Simulation summary

| crystal | space group | theory | remark | result |
|---|---|---|---|---|
| NiAl | Pm3̄m | r²SCAN | not checked against measurements | bulk ballistic conductance per area at 300 K (along [10-1]) 1.03 ×10¹⁵ S/m² |
| Ru | P6₃/mmc | r²SCAN | not checked against measurements | bulk ballistic conductance per area at 300 K (along [10-10]) 1.41 ×10¹⁵ S/m² |
| ZrN | Fm3̄m | PBEsol on rescaled r²SCAN geometries | not checked against measurements | bulk ballistic conductance per area at 300 K (along [10-1]) 1.14 ×10¹⁵ S/m² |
| Pd₂Si | P6̄2m | PBEsol + non-self-consistent spin-orbit coupling on rescaled r²SCAN geometries | not checked against measurements | bulk ballistic conductance per area at 300 K (along [0001]) 0.475 ×10¹⁵ S/m² |
| RuSi | Pm-3m | PBEsol on rescaled r²SCAN geometries | not checked against measurements | bulk ballistic conductance per area at 300 K (along [010]) 0.455 ×10¹⁵ S/m² |
| RhAl | Pm3̄m | PBEsol on rescaled r²SCAN geometries | not checked against measurements | bulk ballistic conductance per area at 300 K (along [001]) 0.482 ×10¹⁵ S/m² |
| Mo₃Al | Pm3̄n | r²SCAN | not checked against measurements | bulk ballistic conductance per area at 300 K (along [111]) 0.512 ×10¹⁵ S/m² |
| Ta | Im-3m | PBEsol + non-self-consistent spin-orbit coupling on rescaled r²SCAN geometries | not checked against measurements | bulk ballistic conductance per area at 300 K (along [001]) 1.86 ×10¹⁵ S/m² |
| Ag | Fm-3m | PBEsol + non-self-consistent spin-orbit coupling on rescaled r²SCAN geometries | not checked against measurements | bulk ballistic conductance per area at 300 K (along [1-21]) 0.885 ×10¹⁵ S/m² |
| CoSi₂ | Fm3̄m | r²SCAN | not checked against measurements | bulk ballistic conductance per area at 300 K (along [1-10]) 0.799 ×10¹⁵ S/m² |
| NbSi₂ | P6₂22 | RPBE on rescaled r²SCAN geometries | not checked against measurements | bulk ballistic conductance per area at 300 K (along [2-1-10]) 0.354 ×10¹⁵ S/m² |
| Nb | Im-3m | r²SCAN | not checked against measurements | bulk ballistic conductance per area at 300 K (along [111]) 1.85 ×10¹⁵ S/m² |
| WC | P6̄m2 | PBEsol + non-self-consistent spin-orbit coupling on rescaled r²SCAN geometries | not checked against measurements | bulk ballistic conductance per area at 300 K (along [10-10]) 0.298 ×10¹⁵ S/m² |
| Rh | Fm-3m | PBEsol + non-self-consistent spin-orbit coupling on rescaled r²SCAN geometries | not checked against measurements | bulk ballistic conductance per area at 300 K (along [1-10]) 2.28 ×10¹⁵ S/m² |
| VSi₂ | P6₂22 | RPBE on rescaled r²SCAN geometries | not checked against measurements | bulk ballistic conductance per area at 300 K (along [11-20]) 0.417 ×10¹⁵ S/m² |
| TiSi | Pnma | PBEsol on rescaled r²SCAN geometries | not checked against measurements | bulk ballistic conductance per area at 300 K (along [001]) 0.245 ×10¹⁵ S/m² |
| Au | Fm3̄m | r²SCAN | not checked against measurements | bulk ballistic conductance per area at 300 K (along [111]) 0.844 ×10¹⁵ S/m² |
| TaAs | I4₁md | PBEsol on rescaled r²SCAN geometries | not checked against measurements | bulk ballistic conductance per area at 300 K (along [100]) 0.0405 ×10¹⁵ S/m² |
| CoAl | Pm-3m | r²SCAN on rescaled PBEsol geometries | not checked against measurements | bulk ballistic conductance per area at 300 K (along [100]) 0.416 ×10¹⁵ S/m² |
| PtSi | Pnma | PBEsol on rescaled r²SCAN geometries | not checked against measurements | bulk ballistic conductance per area at 300 K (along [010]) 0.434 ×10¹⁵ S/m² |
| Mo | Im3̄m | RPBE on rescaled r²SCAN geometries | not checked against measurements | bulk ballistic conductance per area at 300 K (along [100]) 1.25 ×10¹⁵ S/m² |
| RuAl | Pm3̄m | PBEsol + non-self-consistent spin-orbit coupling on rescaled r²SCAN geometries | not checked against measurements | bulk ballistic conductance per area at 300 K (along [001]) 1.26 ×10¹⁵ S/m² |
| IrAl | Pm3̄m | PBEsol on rescaled r²SCAN geometries | not checked against measurements | bulk ballistic conductance per area at 300 K (along [111]) 0.325 ×10¹⁵ S/m² |
| Os | P6₃/mmc | PBEsol + non-self-consistent spin-orbit coupling on rescaled r²SCAN geometries | not checked against measurements | bulk ballistic conductance per area at 300 K (along [1-210]) 1.13 ×10¹⁵ S/m² |